Formula, Symmetry, System, Theory, Result
(001)-oriented Rh2BeTe surface, #129, -, "PET-MAD, on a structure that it relaxed and DFT didn't", "oxygen adatom adsorption energy Ead predicted by an ML potential on its own relaxed structure 2.68 eV; adsorption energy E_ads of OH (structure optimized and energy computed with a machine-learning interatomic potential) 1.39 eV; oxygen adsorption energy minus OH adsorption energy, relaxed and evaluated with a machine-learning interatomic potential 1.30 eV"
Pd4Hg, I4/m, (121) surface, "PET-MAD, on a structure that it relaxed and DFT didn't", "oxygen adatom adsorption energy Ead predicted by an ML potential on its own relaxed structure 1.37 eV; adsorption energy E_ads of OH (structure optimized and energy computed with a machine-learning interatomic potential) 0.43 eV; oxygen adsorption energy minus OH adsorption energy, relaxed and evaluated with a machine-learning interatomic potential 0.94 eV"
(111)-oriented Pd2MnSn surface, #225, -, "learned potential, on a structure that it relaxed and DFT didn't", "oxygen adatom adsorption energy Ead predicted by an ML potential on its own relaxed structure -0.06 eV; adsorption energy E_ads of CO (structure optimized and energy computed with a machine-learning interatomic potential) -0.81 eV; oxygen adsorption energy minus CO adsorption energy, relaxed and evaluated with a machine-learning interatomic potential 0.76 eV"